Simulation summary

DFT-r2SCAN gives tetragonal intermetallic Ta<sub>2</sub>Nb<sub>5</sub> in I4/mmm, tetragonal a shortest Nb–Nb bond length of 2.85 Å and a nearest-neighbour Ta–Nb distance of 2.86 Å.
DFT-r2SCAN gives Ag2HF3 in P-1 a calculated lowest direct bandgap of 1.54 eV.